With r²SCAN, we obtain for ScTiB4 [Immm] (remark: doubtful: it includes the strain energy of another functional's geometry) a ΔE_mix vs. P6/mmm TiB2 and P6/mmm ScB2 of 21.15 meV per atom.